Computed values

When AlHI* → AlI* + H* on the Al-terminated Al3Ti(110) surface is calculated with r2SCAN+rVV10//rev-vdW-DF2 (remark: this method puts whole depositions too far uphill), the reaction energy (each species adsorbed separately) is 0.07 eV.